Computed values

We ran PBEsol on HSE06+D3(BJ) geometries on an O dangling bond (backed by two Hf) with Cl in place of the O (charge 0; 1.0 Å into the amorphous HfO2 from the interface; nearest its centre are Cl at 0.0 Å, Hf at 2.4 Å and Hf at 2.7 Å) in a stack of non-crystalline HfO2 on top of a single WS2 monolayer (remark: atoms' shifts narrowly missed their lab check; one small model of the interface) and found that its initial-state Hf 4f binding energy shift due to the defect, for a single atom 2.4 Å from the defect centre is -0.04 eV, its initial-state Hf 4f binding energy shift due to the defect, for a single atom 2.7 Å from the defect centre is 0.02 eV, its initial-state O 1s binding energy shift due to the defect, for a single atom 2.8 Å from the defect centre is 0.00 eV, its initial-state O 1s binding energy shift due to the defect, for a single atom 3.0 Å from the defect centre is 0.09 eV, its initial-state S 2p binding energy shift due to the defect, for a single atom 3.1 Å from the defect centre is -0.12 eV and its initial-state O 1s binding energy shift due to the defect, for a single atom 3.1 Å from the defect centre is -0.05 eV.